Computed values

At the r²SCAN on r²SCAN+rVV10 geometries level, a surface Zr atom (bonded to 6 O, and to O of the adsorbate; 1.4 Å below the adsorbate-free surface's top heavy atom; one of 2 alike) beside reacted CF3COOH (split into C2F3O2 (on Zr) and H (on O)) on pristine (-111) facet of m-ZrO2 (coverage 0.75 per nm²) (remark: other products may be lower) shows an atoms-in-molecules (AIM) charge on Zr in the ground state of 2.66 e, an atoms-in-molecules (AIM) charge on Zr with the core vacancy present and its charge counted of 2.71 e and a peak-to-peak variation of the initial-state zirconium 3d5/2 shift among like atoms of 0.17 eV.